Simulation summary

| formula | symmetry | case | theory | remark | result |
|---|---|---|---|---|---|
| WO3 | P4/nmm, tetragonal | - | PBE | doubtful | shortest distance from W to its first shell of neighbours 1.751 Å |
| W2MoReTe8 | Pm, monoclinic | - | PBE+D3(BJ) | - | shortest distance from W to its first shell of neighbours 2.709 Å; longest distance from W to its first shell of neighbours 2.844 Å |
| Zn6MoWN8 | Pm | - | r2SCAN | - | shortest distance from W to its first shell of neighbours 1.865 Å; longest distance from W to its first shell of neighbours 1.885 Å |
| HfWO4 | Pc, monoclinic | - | r2SCAN | - | shortest distance from W to its first shell of neighbours 1.991 Å; longest distance from W to its first shell of neighbours 2.177 Å |
| ordered W0.5Mo0.5O3 | P4mm, tetragonal | under 1.5 GPa | PBE | doubtful | shortest distance from W to its first shell of neighbours 1.765 Å |
| CuGaW2O8 | C2/c, monoclinic | - | r2SCAN | - | shortest distance from W to its first shell of neighbours 1.811 Å; longest distance from W to its first shell of neighbours 2.183 Å |
| ordered Nb0.5Ta0.5W | P2/m, monoclinic | - | r2SCAN | - | shortest distance from W to its first shell of neighbours 2.785 Å; longest distance from W to its first shell of neighbours 2.805 Å |
| W2TiRuO8 | Pm, monoclinic | - | PBE | - | shortest distance from W to its first shell of neighbours 1.854 Å; longest distance from W to its first shell of neighbours 2.081 Å |
| Ta3WSi2 | C2, monoclinic | - | r2SCAN | - | shortest distance from W to its first shell of neighbours 2.562 Å; longest distance from W to its first shell of neighbours 3.309 Å |